| compound | symmetry | theory | remark | result |
|---|---|---|---|---|
| NaGdTiO4 | Pbcm | r²SCAN | - | largest atomic moment 6.83 μB; magnetisation 0.00 T; lead of parallel spins over the best other order -3 meV per magnetic atom |
| orthorhombic NiSr2 | Pnma | r2SCAN+rVV10 | the magnetic order is undecided | largest atomic moment 0.37 μB; magnetisation 0.00 T; size of the spin polarisation at Fermi level 0.00 %; lead of parallel spins over the best other order -4 meV per magnetic atom |
| Ag2PbF8 | C2/m | r2SCAN+rVV10 | - | largest atomic moment 0.55 μB; magnetisation 0.00 T; lead of parallel spins over the best other order -5 meV per magnetic atom |
| tetragonal Ti5Ba2O9 | P4/mmm | r2SCAN+rVV10 | the magnetic order is undecided | largest atomic moment 0.33 μB; magnetisation 0.02 T; size of the spin polarisation at Fermi level 35 %; lead of parallel spins over the best other order -3 meV per magnetic atom |